DFT results

supported Zn_4 cluster on bare GaAs(110), minimum-energy configuration found, non-reacted with the surface by PBEsol (remark: the same calculation in r2SCAN+rVV10 missed its lab check; may include a change of the surface itself; the flat form isn't level) → energy to detach one atom as an isolated adatom -0.15 eV
Sb_4 cluster on α-cristobalite SiO₂(101) (2.4 OSiMe3/nm², 2.4 OH/nm²), minimum-energy configuration found, non-reacted with the surface by r²SCAN+rVV10 (remark: this method missed its lab check; an atom lies within the surface; may include a change of the surface itself; includes the cost of raising sunken adatoms to the surface; includes a change of depth between the clusters) → energy to detach one atom as an isolated adatom 3.58 eV